We ran r²SCAN on Cu3 Mg1 Ni2 (space group P6/mmm) (remark: metallic, and in good metals electrons carry most of the heat) and found that its B/G is 2.10, its speed of sound (longitudinal) is 5.63 km/s, its v_t is 3.04 km/s, its average speed of sound is 3.39 km/s, its Debye temperature θ_D is 429 K and its glass limit of κ_lat is 1.2 W/m-K.
We ran r²SCAN+rVV10 on La3 N1 Sb1 (space group P4/mbm) and found that its number of electrons in occupied 5d states per La atom is 2.0, its mean energy of the filled lanthanum 5d states measured from the Fermi level is -2.17 eV, its number of electrons in occupied 4f states per La atom is 0.2, its mean energy of the filled lanthanum 4f states measured from the Fermi level is -2.03 eV, its number of electrons in occupied 5s states per Sb atom is 1.5 and its mean energy of the filled antimony 5s states measured from the Fermi level is -9.66 eV.
When HfNb2Al (space group P21/m) is calculated with r²SCAN, the N_5d(E_F) of Hf in states/(eV·Hf atom) is 0.95, the N_4d(E_F) of Nb in states/(eV·Nb atom) is 0.77 and the N_3p(E_F) of Al in states/(eV·Al atom) is 0.31.
We ran r²SCAN on Li1 Ru2 Sc3 (space group P4/mmm) and found that its interband contribution to ε_2 at 3 eV is 11 and its interband contribution to ε_2 at 5 eV is 8.7.
When Al4 Ge2 Ru1 Y2 (space group I4/mmm) is calculated with r²SCAN, the D(E_F) is 0.37 per eV per atom.
We ran r²SCAN with spin–orbit coupling on F6 Ga1 Y1 (space group Fm-3m) and found that its energy separation between the VBM and the split-off band is 0.033 eV, its valence-band spin-splitting energy is 0.00 meV, its valence-band spin-splitting strength α_v is 0.00 eV Å, its conduction band spin-splitting energy is 0.00 meV and its conduction-band spin-splitting coefficient α is 0.00 eV Å.
When C6H16Cl4N4Pt (space group P21/c) is calculated with HSE, the theoretical band gap is 3.14 eV.
When Y3IrO7 (space group Cmcm) is calculated with r²SCAN shifted to the HSE06 gap, the theoretical absorption onset relative to the band gap is 0.07 eV, the direct absorption edge (α = 10 μm⁻¹) is 1.99 eV, the α_dir(589 nm) is 9.6 per μm and the photovoltaic efficiency limit of a 0.5 μm film from direct optical transitions is 26.5 %.
When Ba1 Sr5 Zn6 (space group Cmmm) is calculated with r²SCAN, the number of electrons in occupied 5p states per Ba atom is 6.0, the mean energy of the filled barium 5p states measured from the Fermi level is -13.86 eV, the number of electrons in occupied 3d states per Zn atom is 10 and the mean energy of the filled zinc 3d states measured from the Fermi level is -7.19 eV.
When Sr2InGa2 (space group C2/m) is calculated with r²SCAN, the D(E_F) is 0.45 per eV per atom.
When CdI2 (CdI2 type, P-3m1) is measured, the formation enthalpy is -203 kJ/mol. When 6H-CdI2 (space group P-3m1) is calculated with r²SCAN+rVV10, the enthalpy of formation is -0.71 eV per atom.
When Mn2 O6 Sb1 V1 (space group P2_1/c) is calculated with r²SCAN+U, the conduction-band effective mass along b is 4.5 m₀ and the electron effective mass along c is 21 m₀.
When La1 Pd2 Sn1 (space group P6_3/mmc) is calculated with r²SCAN, the enthalpy of formation is -0.87 eV per atom.
When Al1 C1 Nb1 Ti1 (space group P6_3mc) is calculated with r²SCAN (remark: metallic, and in good metals electrons carry most of the heat), the electronic thermal conductivity LσT at 300 K (Wiedemann–Franz) is 39 W/m-K, the B/G is 1.35, the speed of sound (longitudinal) is 7.97 km/s, the v_t is 4.87 km/s, the average speed of sound is 5.38 km/s, the Debye temperature θ_D is 662 K and the glass limit of κ_lat is 1.7 W/m-K.
When Au4 Ba4 Sr1 (space group C2/m) is calculated with r²SCAN, the D(E_F) is 0.69 per eV per atom.
We ran r²SCAN on Al1 Nb12 Sn3 (space group Pmmm) and found that its real dielectric function ε_1(633 nm) is 2.2 and its imaginary relative permittivity (2nk) at 633 nm is 26.